Calculated properties

r2SCAN run on Y₂RuRhGa [No. 44] finished: nearest neighbours (Ru–Ga) = 2.51 Å, nearest neighbours (Rh–Ga) = 2.56 Å, nearest neighbours (Y–Rh) = 2.93 Å
r2SCAN+rVV10 run on CeYTe₆ [No. 38] finished: theoretical band gap with spin-orbit coupling = 0.00 eV